Simulation summary

GGA-PBE run on chalcopyrite CuGaSe2 [I-42d, tetragonal], (110) slab, 5.9 Å slab (remark: doubtful: it includes the strain energy of another functional's geometry) finished: specific surface energy = 0.28 J/m²
GGA-PBE run on In3AsP2 [P4mm, tetragonal], (110) slab, 8.5 Å slab finished: specific surface energy = 0.31 J/m²
GGA-PBEsol run on orthorhombic PtSi [Pnma, orthorhombic], (001) slab, 6.0 Å slab (remark: doubtful: it includes the strain energy of another functional's geometry) finished: specific surface energy = 1.67 J/m²
GGA-PBE run on CuPt-ordered InGaSb2 [R3m, rhombohedral], (11-20) slab, 11.2 Å slab (remark: doubtful: it includes the strain energy of another functional's geometry) finished: specific surface energy = 0.37 J/m²
r2SCAN meta-GGA run on 2H-GaAs, (10-10) slab, 13.7 Å slab finished: specific surface energy = 0.62 J/m²; vs expt.: GaAs (F-43m): surface energy = 0.76 J/m² (single crystal, (110) face, double cantilever beam)
GGA-PBEsol run on Ga2Al3As4Sb [R3m, rhombohedral], (11-20) slab, 4.1 Å slab finished: specific surface energy = 0.56 J/m²
PET-OMat-S (machine-learned potential) run on TaTiSi2 [R-3m, rhombohedral], (11-20) slab, 7.1 Å slab finished: specific surface energy = 1.76 J/m²
GGA-PBEsol run on SnGe2O6 [C2/c, monoclinic], (001) slab, 8.0 Å slab finished: specific surface energy = 1.42 J/m²
PW91 run on InBi [P4/nmm, tetragonal], (001) slab, 9.7 Å slab (remark: doubtful: it includes the strain energy of another functional's geometry) finished: specific surface energy = 0.15 J/m²
rev-vdW-DF2 run on naquite (FeSi), (001) slab, 4.4 Å slab (remark: doubtful: it includes the strain energy of another functional's geometry) finished: specific surface energy = 2.67 J/m²
PBE+D3(BJ) run on alpha-Ga2O3, (0001) slab, 4.5 Å slab (remark: doubtful: it includes the strain energy of another functional's geometry) finished: specific surface energy = 1.29 J/m²
GGA-PBE run on TiIrSi2 [Pmc21, orthorhombic], (010) slab, 4.7 Å slab finished: specific surface energy = 1.45 J/m²